{"compound": "NaSi3BO8", "space_group": "P-1", "method": "r2SCAN meta-GGA", "shortest B–O bond length [Å]": 1.45, "shortest Si–O bond length [Å]": 1.59, "shortest Na–O bond length [Å]": 2.36}